compound & symmetry & theory & formation energy [eV per atom] \\
\hline
Ba3Si6O12N2 & P-3, trigonal & r2SCAN & -2.9 \\
K2Pt4H & R3m, rhombohedral & r2SCAN & -0.3 \\
MnAg5Sb2 & Pmm2, orthorhombic & r2SCAN & 0.1 \\
SrCu2TiO4 & P-1, triclinic & HSE06 & -2.1 \\